| Crystal | Space group | Case | Theory | Result |
|---|---|---|---|---|
| CO2-III | - | under an applied pressure of 2 GPa | OFR2 | electron effective mass 0.72 m₀ |
| Ge2Si5C | #156 | - | DFT-HSE06 | density of electronic states g(E) within roughly 0.2 eV on either side of the Fermi level 0.037 states/eV per atom |
| wurtzite-stannite SnZnCu2S4 | - | -2.4% isotropic strain within the (010) plane | DFT-HSE06 | largest Cu–ligand distance in the first coordination shell 2.330 angstrom; εzz (z normal to the (010) plane) 2.143 % |
| SnGeSi4N8 | Pm | -1% uniaxial strain along [100] | HSE06@PBE | calculated Eg^dir 4.387 eV |
| IrGe4 | P3121 | +2% uniaxial strain along [11-20], other dimensions held | r²SCAN+SOC | density of electronic states g(E) within roughly 0.4 eV on either side of the Fermi level 0.205 states/eV per atom |
| VW2 | P21/m | - | DFT-r2SCAN | density 15.35 g/cc; mean NN distance 2.625 angstrom; unit-cell edge length a 2.725 angstrom; lattice parameter b 4.400 angstrom; unit-cell parameter c 7.554 angstrom; β (conventional cell) 90.14 degrees |
| AlVTi5C3 | #160 | - | DFT-PBEsol | atomic volume 12.6 Å³/atom |
| MgZn2O3 | P-3m1 | - | vdW-DF-cx | ΔEf -2.05 eV atom⁻¹ |